Calculated properties

AgInSn (space group Amm2, orthorhombic) | DFT-PBEsol (remark: without LO-TO splitting) | highest Γ-point phonon frequency: 126 cm-1